DFT results

According to hybrid DFT (HSE06), the $\mathrm{N_{O}}$-$\mathrm{Ge_{Zr}}$ complex in monoclinic ZrO$_2$ (ground-state structure at each charge state q) (remark: a charge isn't stable at this strain; not checked against measurements) has a strain-induced shift in formation energy under +2% in-plane biaxial strain on (001), q = +1, E$_F$ = E$_{VBM}$ of 110 meV.